With rev-vdW-DF2, we obtain for SiCl4* ⟶ SiCl3* + Cl* at the Si-terminated (011) facet of RhSi (MnP structure type, lattice constants b < a < c) (remark: this method missed its lab check) an activation barrier from the adsorbed reactant of 0.88 eV and an energy of the transition state relative to the gas-phase reactant of 0.45 eV.
With r²SCAN+rVV10, we obtain for the reaction SiHCl3(g) → SiHCl2* + Cl* (dissociative adsorption; the two halves go to facing atoms of two dimer rows) at whichever two nearby dimer atoms give the lowest path (bare Ge and bare Ge) on clean Ge(001)-(2×1) surface, ε_xx = ε_yy = +1.5% (lateral cell area of 2.64 nm²) (remark: this method missed its lab check on barriers) an activation barrier (from the adsorbed state) of 0.06 eV, a transition-state energy (relative to the separated reactants) of -0.43 eV, a reverse barrier of 0.85 eV and an overall barrier (largest rise from any state to a later one) of 0.06 eV.
Calculations on La5Ni2Al3 (space group Cmcm) (r²SCAN geometry, b < c < a setting) with PBEsol + Boltzmann transport with a constant relaxation time (remark: the same calculation in r2SCAN missed its lab check on Hall coefficients for a constant mean free path; the mean Hall coefficient's sign depends on the scattering that is assumed) yield an ordinary weak-field Hall coefficient at 295 K (negative if electron-like) (field along a) of 0.508 ×10⁻¹⁰ m³/C, an ordinary weak-field Hall coefficient at 295 K (negative if electron-like) (field along b) of -5.30 ×10⁻¹⁰ m³/C, an ordinary weak-field Hall coefficient at 295 K (negative if electron-like) (field along c) of -1.73 ×10⁻¹⁰ m³/C and an ordinary weak-field Hall coefficient at 295 K (negative if electron-like) (averaged over directions) of -2.17 ×10⁻¹⁰ m³/C.
With ωB97M-V//ωB97X-D3(BJ), we obtain for the SiI2 + Cl⁺ dissociation channel of isolated SiClI2⁺ (remark: not checked against measurements) a dissociation energy at 0 K of 8.50 eV.
Calculations on B on Si's site at the Lomer edge dislocation in Si (space group Fd-3m) (Burgers vector 1/2⟨110⟩, line along ⟨110⟩, glide plane (001), core structure: 5/7 ring, one defect per 15.4 Å of line) with r2SCAN (remark: this method missed its lab check; may be wrong, to judge by measurements; the crystal between the cell's cores is strongly sheared) yield a binding energy to the dislocation (positive if they attract, charge -1) of 0.85 eV.
With r²SCAN+rVV10//rev-vdW-DF2, we obtain for Rh(CH2CHCH)(CO)2* → Rh(CO)2* + CH2CHCH* on Rh(111) precovered with 9.9 O atoms/nm² (lateral cell area: 1.01 nm²) (remark: the same calculation in rev-vdW-DF2 missed its lab check on clean surfaces' barriers; the layer rearranges into a higher form than its reference, and a lower one may exist; the search may have missed a lower arrangement of the layer; the slab's lower magnetic state isn't used) an activation barrier from the adsorbed reactant of 1.60 eV and a reverse activation barrier from the separately adsorbed products of 1.67 eV.
With transition-state theory on r²SCAN+rVV10, we obtain for the reaction O-H* + MoO2Cl2 → O-MoO2Cl* + HCl (first ligand exchange) on amorphous InGaZnO4 with 6.9 OH per nm² (1.16 nm² cell) (remark: this method missed its lab check on barriers; one patch of a glass that a learned potential made; the products lie above the transition state) a log10 of the rate constant of crossing the barrier in s⁻¹ (from the adsorbed state, 100 °C) of 4.5, a log10 of the rate constant of crossing the barrier in s⁻¹ (from the adsorbed state, 200 °C) of 6.2, a log10 of the rate constant of crossing the barrier in s⁻¹ (from the adsorbed state, 300 °C) of 7.4 and a log10 of the rate constant of crossing the barrier in s⁻¹ (from the adsorbed state, 400 °C) of 8.2.
With PBEsol, we obtain for wurtzite-type GaN with boron substituted on 16.7% of the cation sites (biaxially strained (-1%) (0001) film, single Ga40B8N48 SQS, coherent polarization reversal through the layered hexagonal phase) (remark: the same calculation in r2SCAN+rVV10 missed its lab check; real films switch at far lower fields) an intrinsic coercive field from the path's steepest slope (forward) of 40.8 MV/cm and an intrinsic coercive field from the path's steepest slope (backward) of 39.3 MV/cm.
Calculations on a Rh adatom on Ru(10-10) with transition-state theory on RPBE with PBEsol's prefactor (remark: the same calculation in r2SCAN+rVV10 missed its lab check on barriers; the slab's magnetism may be an artefact) yield a rate per path of hopping in the easiest direction (25 °C) of 150000 s⁻¹, a rate per path of hopping in the easiest direction (100 °C) of 5.1e+06 s⁻¹, a rate per path of hopping in the easiest direction (250 °C) of 2.9e+08 s⁻¹ and a rate per path of hopping in the easiest direction (400 °C) of 2.7e+09 s⁻¹.
With r2SCAN, we obtain for a Ga atom (bonded to 5 O; 3.39 Å from the defect) at an O vacancy holding one H (charge -1; as H on metal; the missing O was bonded to 1 In, 2 Ga and 1 Zn; nearest metals Zn at 1.5 Å, Ga at 1.8 Å, Ga at 2.1 Å, Zn at 2.6 Å and In at 3.6 Å) in amorphous In-Ga-Zn oxide (In:Ga:Zn = 2:3:1) (remark: not checked against measurements; a learned potential made the glass; metals trap two of the electrons, and in HSE06 such forms are almost never as stable as charge +1; without the cell's charged background, about 0.2 eV higher per unit of positive charge; with the core hole its sign may differ) an initial-state Ga 1s binding-energy shift (relative to its element's mean in the defect-free film) of 0.30 eV and an initial-state Ga 1s binding-energy shift (relative to the same atom without the defect) of 0.38 eV.
With PBEsol, we obtain for the band of the umbrella of CH3 bonded to C (mixed with the wag of CH2 bonded to C and N; 4 modes per cell) at the reacting site before the step O-H* + O-Hf(NEtMe)3* → (O)2Hf(NEtMe)2* + HNEtMe (earlier: Hf(NEtMe)4 binds at O-H and loses NEtMe as HNEtMe) on amorphous SiO2 with 4.1 OH/nm² (A_cell = 1.5 nm²) (remark: not checked against measurements; one small patch, and a learned potential made the glass; rough, from few k-points) an infrared intensity (per cell, summed over both in-plane directions) of 48 km/mol.
Calculations on an H atom (neighbours In at 1.69 Å (which has 4 O), Ga at 2.15 Å (4 O), In at 2.20 Å (4 O); nearest O at 2.37 and 2.48 Å; H at 2.20 Å) at an O vacancy holding two H (charge 0; as two H on metals; the missing O was bonded to 2 In and 1 Ga; nearest metals In at 1.8 Å, Ga at 1.8 Å, In at 2.3 Å, Ga at 3.1 Å and Ga at 3.2 Å) in amorphous phase of In-Ga-Zn-O with 1:3:2 cation stoichiometry with LAK on r²SCAN geometries (remark: such values missed their lab check, which had only other elements; a learned potential made the glass) yield a quadrupole coupling C_Q of ²H of 0.079 MHz and a field-gradient asymmetry η of 0.13.
Calculations on an isolated Li⁰–Tl⁰ atom pair (state: lowest found, energy reference: free atoms) with scalar-relativistic Hartree-Fock (remark: not checked against measurements; lacks spin-orbit coupling, which matters here) yield an interaction energy (2.2 Å apart) of 0.416 eV and an interaction energy (2.4 Å apart) of 0.000 eV.
With r²SCAN-D4//ωB97X-D3(BJ), we obtain for the gas-phase dissociative ionization e⁻ + CoEt(CO)3 → CoEt(CO)2 + CO⁺ + 2 e⁻ (remark: not checked against measurements) a thermochemical threshold energy at 0 K of 15.25 eV.
With r²SCAN-D4//ωB97X-D3(BJ), we obtain for the gas-phase dissociative electron attachment e⁻ + HNEt2 → CH3CH2NHCH2CH2⁻ + H (parent molecule: diethylamine) (remark: not checked against measurements) a thermochemical threshold energy at 0 K of 3.99 eV.
With r2SCAN, we obtain for chromium hopping between interstitial positions in HfZrO4 (space group Pc) (an ordered alloy, path: the lowest for long-range travel along one line, charge 0) (remark: a change of spin could lower the barrier; not checked against measurements) a migration barrier of 2.49 eV.
Calculations on an isolated He⁰–Sc⁰ atom pair (state: lowest found, energy reference: free atoms) with scalar-relativistic LDA (remark: not checked against measurements) yield an interaction energy (2 Å apart) of 0.297 eV, an interaction energy (2.2 Å apart) of 0.224 eV, an interaction energy (2.4 Å apart) of 0.170 eV, an interaction energy (2.6 Å apart) of 0.119 eV, an interaction energy (2.8 Å apart) of 0.076 eV and an interaction energy (3 Å apart) of 0.044 eV.
With r²SCAN+rVV10, we obtain for a pseudomorphic Ir film on Au(111) (3 ML film) a work function of 5.30 eV, a shortest distance from the first layer to substrate Au of 2.83 Å, a Bader charge per atom of the first layer of 0.00 e, a magnitude of the top layer's Hirshfeld spin moment per atom of 0.00 μB and a top layer's d-band centre relative to the Fermi level of -1.96 eV.
With CCSD(T)//ωB97X-D3(BJ), we obtain for gaseous WClBr2 (name: dibromochlorotungsten) (remark: not checked against measurements) a vertical ionization energy of 8.20 eV, a vertical electron affinity of 1.54 eV, an adiabatic electron affinity of 2.03 eV and an anion vertical detachment energy of 2.62 eV.
Calculations on HfCl4 adsorbed on a full inhibitor layer of aniline (bound by aniline + OH* → C6H6N* + H2O; 3.6 per nm²) on Co native oxide surface model: wurtzite CoO(0001), 5.7 OH/nm², all bridging (slab cell with a surface area of 1.40 nm²) with optB88-vdW//r²SCAN+rVV10 (remark: not checked against measurements; includes a rearrangement of the surface; this method nearly closes the oxide's gap) yield a molecular adsorption energy (negative if bound) of -2.56 eV.
Calculations on substitutional H (H_Ni) in the off-centre configuration in Ni2Al3 (space group P-3m1) with PBEsol + defect scattering theory (remark: not checked against measurements) yield a residual resistivity in the dilute limit (averaged over directions) of 10.9 μΩ cm per at.%.
Calculations on the second transition state for cleavage of the Si-N bond in the silicon nitride cluster model Si(NHSiH3)2(OH)-NHSiH3 by aqueous H2PO4⁻ (3 further explicit waters, etchant at 1 mol/L, associative path; at this point: Si-N breaks) with ωB97M-V/SMD//B3LYP-D4 yield a Si-N Wiberg bond order (bond to the leaving group) of 0.14, an intrinsic atomic orbital charge on the central Si of 1.79 e and an intrinsic atomic orbital charge on the leaving N of -0.98 e.
With LC-ωPBE-D3(BJ)/SMD//B3LYP-D4, we obtain for Si-O bond breaking by acid hydrolysis (H3O⁺, aqueous) in the Si(CH3)2F-OSiH3 cluster model of a low-dielectric-constant organosilicate (3 added explicit waters, c(etchant) = 1 mol/L, along the associative path) (remark: this method missed its lab check; the change with temperature is unreliable; probably too high, as the hydronium must stay beside the bond) a log10 of the Eyring rate per bond in s⁻¹ (80 °C, 1 mol/L of etchant) of -3.5 and a log10 of the Eyring rate per bond in s⁻¹ (160 °C, 1 mol/L of etchant) of -2.3.
Calculations on an O atom (bonded to 1 In and 3 Zn; 2.91 Å from the defect) at an O vacancy (charge 0; the missing O was bonded to 1 In, 1 Ga and 1 Zn; nearest metals Ga at 1.4 Å, Zn at 1.5 Å, In at 2.8 Å, Ga at 3.3 Å and Zn at 3.5 Å) in amorphous In-Ga-Zn oxide (In:Ga:Zn = 1:1:4) with LAK on r²SCAN geometries (remark: such values missed their lab check; a learned potential made the glass) yield a quadrupole coupling C_Q of ¹⁷O of -3.15 MHz.